According to DFT-HSE06, the (0001) surface of trigonal Te [P3121] (9.9 Å film) has a work function of 4.42 eV. When Te (P3121) is measured, the work function is 4.8 eV (approximate value).

At the DFT (LDA) level, the (112̄0) surface plane of NiTiSi₄ [R3̄m] (thickness t = 5.5 Å) shows a work function of 4.77 eV.

According to DFT-r2SCAN, the (001) surface of FeB-type TiSi [Pnma] (5.0 Å film) has a work function of 4.33 eV.

According to DFT-PBE, the (110) surface of Ti3MoCo2 [Fmm2] (4.3 Å film) has a work function of 3.57 eV.